Computed values

DD-PBE0 on HSE06 geometries predicts that a C–O defect pair (C_B–O_N) in BN (F-43m) (spin-1/2 defect with charge +1 in a roughly C_3v configuration) has an integrated spin density summed over all B sites of 0.15 electrons, an integrated spin density summed over all C sites of 0.68 electrons, an integrated spin density summed over all N sites of 0.09 electrons and an integrated spin density summed over all O sites of 0.08 electrons.